- amorphous In-Ga-Zn-O (In:Ga:Zn = 3:1:2), In atom (bonded to 6 O and 1 H; to 6 O without the defect; 2.07 Å from the defect) at an O vacancy holding two H (charge 0; as two H on metals; the missing O was bonded to 1 In and 2 Zn; nearest metals Zn at 2.0 Å, In at 2.0 Å, Zn at 2.3 Å, In at 3.2 Å and Ga at 3.5 Å): LAK on r²SCAN geometries (remark: such values missed their lab check, which had only other elements; a learned potential made the glass) ¹¹⁵In NQCC (C_Q) -278 MHz
- amorphous In-Ga-Zn-O (In:Ga:Zn = 2:1:3), In atom (bonded to 4 O at 2.04 to 2.12 Å), undefected host, quenched structure no. 5: r²SCAN with semicore states (remark: such values missed their lab check, which had only other elements; a learned potential made the glass; the sign means little, as η is near 1) ¹¹⁵In NQCC (C_Q) -306 MHz
- amorphous In-Ga-Zn-O (In:Ga:Zn = 2:1:1), In atom (bonded to 6 O; 3.90 Å from the defect) at an O vacancy holding two H (charge 0; as two H on metals; the missing O was bonded to 1 In, 2 Ga and 1 Zn; nearest metals Ga at 1.7 Å, Zn at 1.8 Å, In at 2.2 Å, Ga at 3.1 Å and In at 3.7 Å): r²SCAN (remark: such values missed their lab check, which had only other elements; a learned potential made the glass) ¹¹⁵In NQCC (C_Q) -108 MHz, EFG asymmetry parameter η 0.40
- amorphous form of InGaZnO4, In atom (bonded to 5 O; 3.69 Å from the defect) at an O vacancy with one H 4.0 Å away (charge -1; as H on metal; the missing O was bonded to 1 In, 1 Ga and 1 Zn; the metals nearest to the vacant site are Ga at 1.4 Å, In at 1.7 Å, Zn at 2.2 Å, Zn at 3.3 Å and In at 3.5 Å): HSE06 on r²SCAN geometries (remark: such values missed their lab check, which had only other elements; a learned potential made the glass; metals trap two of the electrons, and in HSE06 such forms are almost never as stable as charge +1) ¹¹⁵In NQCC (C_Q) 284 MHz
- amorphous indium gallium oxide with an atomic In:Ga ratio of 3:1, In atom (bonded to 5 O at 2.06 to 2.16 Å) (the lower in coupling of 2 such), undefected host, quenched structure no. 7: r²SCAN with semicore states (remark: such values missed their lab check, which had only other elements; a learned potential made the glass) ¹¹⁵In NQCC (C_Q) 192 MHz
- amorphous In-Ga-Zn-O (In:Ga:Zn = 2:3:1), In atom (bonded to 6 O and 1 H; to 6 O without the defect; 1.97 Å from the defect) at interstitial H (charge -1; as H on metal; nearest metals In at 1.9 Å, In at 2.0 Å, Ga at 3.0 Å, Ga at 3.2 Å and In at 3.4 Å): HSE06 on r²SCAN geometries (remark: such values missed their lab check, which had only other elements; a learned potential made the glass; the structure isn't a minimum in HSE06; usually not the lowest form at this charge) ¹¹⁵In NQCC (C_Q) -303 MHz
- amorphous In-Ga-Zn oxide (In:Ga:Zn = 1:3:6), In atom (bonded to 5 O; to 6 O without the defect; 3.73 Å from the defect) at an O vacancy (charge 0; the missing O was bonded to 1 Ga and 3 Zn; nearest metals Zn at 1.4 Å, Ga at 1.6 Å, Zn at 2.4 Å, Zn at 2.6 Å and Zn at 3.3 Å): r²SCAN (remark: such values missed their lab check, which had only other elements; a learned potential made the glass; includes a lasting rearrangement of the glass; the sign means little, as η is near 1) ¹¹⁵In NQCC (C_Q) -203 MHz, EFG asymmetry parameter η 0.93
- amorphous In-Ga-Zn-O (In:Ga:Zn = 10:1:1), In atom (bonded to 5 O; 2.22 Å from the defect) at an O vacancy (charge +2; the missing O was bonded to 2 In and 1 Zn; nearest metals Zn at 1.9 Å, In at 2.2 Å, In at 2.3 Å, In at 3.2 Å and In at 3.5 Å): r²SCAN (remark: such values missed their lab check, which had only other elements; a learned potential made the glass) ¹¹⁵In NQCC (C_Q) 190 MHz, EFG asymmetry parameter η 0.59
- amorphous indium zinc oxide with an atomic In:Zn ratio of 1:3, In atom (bonded to 6 O; 3.05 Å from the defect) at interstitial H (charge -1; as a hydroxyl; nearest metals In at 2.4 Å, In at 2.5 Å, Zn at 2.6 Å, Zn at 2.8 Å and In at 3.0 Å): r²SCAN (remark: such values missed their lab check, which had only other elements; a learned potential made the glass; it may ionize in a larger cell; metals trap two of the electrons, and in HSE06 such forms are almost never as stable as charge +1) ¹¹⁵In NQCC (C_Q) 203 MHz, EFG asymmetry parameter η 0.42
- amorphous indium gallium oxide with an atomic In:Ga ratio of 2:1, In atom (bonded to 5 O; 3.95 Å from the defect) at interstitial H (charge -1; as a hydroxyl; nearest metals Ga at 2.3 Å, Ga at 2.4 Å, In at 2.6 Å, In at 2.8 Å and Ga at 3.0 Å): r²SCAN (remark: such values missed their lab check, which had only other elements; a learned potential made the glass; it may ionize in a larger cell; metals trap two of the electrons, and in HSE06 such forms are almost never as stable as charge +1; includes a lasting rearrangement of the glass; the sign means little, as η is near 1) ¹¹⁵In NQCC (C_Q) -348 MHz, EFG asymmetry parameter η 0.90
- amorphous In2O3, In atom (bonded to 6 O; 3.81 Å from the defect) at an O vacancy holding one H (charge +1; as H on metal; the missing O was bonded to 4 In; nearest metals In at 2.0 Å, In at 2.4 Å, In at 2.5 Å, In at 2.6 Å and In at 3.4 Å): r²SCAN (remark: such values missed their lab check, which had only other elements; a learned potential made the glass) ¹¹⁵In NQCC (C_Q) 170 MHz, EFG asymmetry parameter η 0.49
- amorphous In-Ga-Zn-O (In:Ga:Zn = 5:1:6), In atom (bonded to 5 O at 2.05 to 2.29 Å), undefected host, quenched structure no. 6: LAK on r²SCAN geometries (remark: such values missed their lab check, which had only other elements; a learned potential made the glass; the sign means little, as η is near 1) ¹¹⁵In NQCC (C_Q) 274 MHz
- amorphous In-Ga-Zn oxide (In:Ga:Zn = 4:1:1), In atom (bonded to 6 O at 2.09 to 2.45 Å), defect-free, quenched sample 5: r²SCAN with semicore states (remark: such values missed their lab check, which had only other elements; a learned potential made the glass) ¹¹⁵In NQCC (C_Q) -228 MHz
- amorphous In-Zn oxide (In:Zn = 5:1), In atom (bonded to 6 O at 2.06 to 2.50 Å), defect-free, quenched sample 7: LAK on r²SCAN geometries (remark: such values missed their lab check, which had only other elements; a learned potential made the glass) ¹¹⁵In NQCC (C_Q) 281 MHz
- amorphous In-Ga-Zn oxide (In:Ga:Zn = 3:2:1), In atom (bonded to 6 O at 2.07 to 2.46 Å), defect-free, quenched sample 3: r²SCAN with semicore states (remark: such values missed their lab check, which had only other elements; a learned potential made the glass) ¹¹⁵In NQCC (C_Q) 308 MHz
- amorphous In-Ga-Zn oxide (In:Ga:Zn = 1:2:1), In atom (bonded to 5 O at 2.06 to 2.19 Å), defect-free, quenched sample 8: LAK on r²SCAN geometries (remark: such values missed their lab check, which had only other elements; a learned potential made the glass) ¹¹⁵In NQCC (C_Q) 77 MHz